Simulation summary

Task: estimate the band alignment in G0W0 (on r²SCAN's bands) result for a (100) slab of TiOF₂·2H₂O (P2₁).
Answer: G0W0 ionization potential 9.63 eV and EA (G0W0) 3.86 eV

Task: estimate the band alignment in G0W0 (on r²SCAN's bands) result for a (0001) slab of cesium barium strontium oxide Cs₂Ba₂SrO₄ (R3̄m).
Answer: G0W0 ionization potential 2.76 eV and G0W0 electron affinity of the most stable surface -0.39 eV